Within DFT-HSE06, Sr<sub>4</sub>Li<sub>3</sub>AgTe<sub>4</sub>F<sub>4</sub> (I-42m) is found to have a D<sub>calc</sub> of 4.951 g/cm³, an average nearest-neighbor distance of 2.642 angstrom, a lattice parameter a of 6.110 angstrom, a cell length c of 19.15 angstrom, a mean Li–neighbor distance (8 nearest neighbors) of 2.915 angstrom and a mean Ag–neighbor distance (8 nearest neighbors) of 2.946 angstrom.
Fe<sub>5</sub>CoAu<sub>2</sub>N<sub>2</sub> (I4/mmm) was studied in DFT-PBEsol, where its D<sub>calc</sub> equals 11.36 g/cm³, its average nearest-neighbor distance equals 2.060 angstrom, its lattice parameter a equals 5.397 angstrom, its cell length c equals 7.632 angstrom, its mean Co–neighbor distance (2 nearest neighbors) equals 1.879 angstrom and its mean Fe–neighbor distance (2 nearest neighbors) equals 1.914 angstrom.
In2Ga2Al2P3Sb2As (P1) was studied in DFT-r2SCAN, where its D<sub>calc</sub> equals 4.578 g/cm³, its average nearest-neighbor distance equals 2.481 angstrom, its lattice parameter a equals 7.135 angstrom, its b lattice parameter equals 7.145 angstrom, its cell length c equals 7.985 angstrom and its mean In–neighbor distance (4 nearest neighbors) equals 2.641 angstrom.
Within HSE06+D3, Hf<sub>2</sub>PtSe<sub>4</sub>TeS (Cm) is found to have a D<sub>calc</sub> of 7.795 g/cm³, an average nearest-neighbor distance of 2.551 angstrom, a lattice parameter a of 18.78 angstrom, a b lattice parameter of 3.746 angstrom, a cell length c of 6.225 angstrom and a conventional-cell β of 90.95 °.
TiNbIr<sub>2</sub>Co<sub>2</sub> (Amm2) was studied in DFT-r2SCAN, where its D<sub>calc</sub> equals 13.26 g/cm³, its average nearest-neighbor distance equals 2.487 angstrom, its mean Nb–neighbor distance (11 nearest neighbors) equals 2.649 angstrom and its mean Ti–neighbor distance (11 nearest neighbors) equals 2.642 angstrom.
ZrSc2Ir6Co3 (C2/m) was studied in DFT-r2SCAN, where its D<sub>calc</sub> equals 14.14 g/cm³, its average nearest-neighbor distance equals 2.718 angstrom, its lattice parameter a equals 9.337 angstrom, its b lattice parameter equals 5.642 angstrom, its cell length c equals 6.754 angstrom and its conventional-cell β equals 93.79 °.
Within DFT-PBEsol, Hf<sub>2</sub>Ni<sub>2</sub>SiGe<sub>3</sub> (Pm) is found to have a D<sub>calc</sub> of 9.858 g/cm³, an average nearest-neighbor distance of 2.388 angstrom, a mean Si–neighbor distance (3 nearest neighbors) of 2.293 angstrom and a mean Ge–neighbor distance (3 nearest neighbors) of 2.350 angstrom.
Ta<sub>2</sub>NbB<sub>4</sub> (P1) was studied in DFT-r2SCAN, where its D<sub>calc</sub> equals 11.41 g/cm³, its average nearest-neighbor distance equals 2.066 angstrom, its lattice parameter a equals 4.548 angstrom, its b lattice parameter equals 4.549 angstrom, its cell length c equals 7.375 angstrom and its mean Ta–neighbor distance (7 nearest neighbors) equals 2.415 angstrom.
Hg5SeTe4 (I-4) was studied in DFT-r2SCAN, where its D<sub>calc</sub> equals 7.705 g/cm³, its average nearest-neighbor distance equals 2.770 angstrom, its lattice parameter a equals 10.27 angstrom, its cell length c equals 6.505 angstrom and its mean Hg–neighbor distance (4 nearest neighbors) equals 2.816 angstrom.
BaSrCo<sub>4</sub>O<sub>6</sub> (C2/m) was studied in DFT-r2SCAN, where its D<sub>calc</sub> equals 5.527 g/cm³, its average nearest-neighbor distance equals 1.983 angstrom, its lattice parameter a equals 7.724 angstrom, its b lattice parameter equals 7.596 angstrom, its cell length c equals 6.020 angstrom and its conventional-cell β equals 108.7 °.
Within DFT-r2SCAN, Fe<sub>13</sub>Co<sub>3</sub> (P4/mmm) is found to have a D<sub>calc</sub> of 8.116 g/cm³, an average nearest-neighbor distance of 2.458 angstrom, a lattice parameter a of 5.693 angstrom, a cell length c of 5.699 angstrom and a mean Co–neighbor distance (8 nearest neighbors) of 2.461 angstrom.
Within DFT-r2SCAN, WSeO<sub>6</sub> (P312) is found to have a D<sub>calc</sub> of 7.326 g/cm³, an average nearest-neighbor distance of 1.806 angstrom, a mean Se–neighbor distance (6 nearest neighbors) of 1.790 angstrom and a mean W–neighbor distance (6 nearest neighbors) of 1.920 angstrom.